{"compound": "cubic Ga₁₂RuSc₄", "space_group": "Im3̄m, #229", "method": "DFT (r2SCAN)", "enthalpy of formation [eV per atom]": -0.53}
{"compound": "NaGaSeS", "space_group": "I212121", "method": "r2SCAN+rVV10", "enthalpy of formation [eV per atom]": -1.06}